Simulation summary

Q: What does PBE0-D3(BJ) give for gaseous Ga(dmp)3 (dmp: 3-dimethylaminopropyl)?
A: The dipole moment is 0.38 D, the HOMO energy is -5.92 eV, the calculated HOMO-LUMO gap is 5.69 eV, the zero-point energy is 1323.3 kJ/mol, the standard entropy at 298 K is 684 J/(mol K) and the harmonic wavenumber of the strongest infrared band is 2972 cm-1.

Task: estimate the r2SCAN meta-GGA result for H_i defect in amorphous In-Ga-Zn oxide, cation ratio In:Ga:Zn = 1:2:1 (averaged over sites, EF = CBM, ½H2 reference) (remark: a learned potential made the glass; not checked against measurements).
Answer: formation energy (charge +1) -0.67 eV and formation energy (charge -1, counting only the hydride at -1) 0.99 eV